Simulation summary

Hf2Ta3Si4 [P21/c] / r2SCAN / length of lattice vector a 6.823 angstrom / b lattice parameter 6.817 angstrom / c 6.663 angstrom
Cd5HgSSe5 [R3] / r2SCAN / length of lattice vector a 7.470 angstrom / c 21.12 angstrom
stannite-type Cu2ZnSnSe4, substitutional Si on the Cu site (Si_{Cu}), 12.5% Si / r2SCAN / length of lattice vector a 5.789 angstrom / c 11.39 angstrom / ⟨d⟩ from the doped site to its 4 NNs 2.329 angstrom / relative change in mean atomic volume 3.188 %
ScTe4, film, in (100) orientation,, about 13 Å thick / PBEsol / length of lattice vector a 6.304 angstrom / b lattice parameter 7.594 angstrom / nearest-neighbor distance averaged over all atoms 2.870 angstrom / separation of the outermost nuclei along the surface normal 10.17 angstrom